First-principles data

Crystal; Space group; System; Method; Largest lasting moment of a d shell in the paramagnet [μB]; Largest instantaneous moment of a d shell [μB]
Ca4FeO5; I4/m; (100)-oriented surface, 14.7 Å thick; PBEsol+DMFT; 3.869; 3.887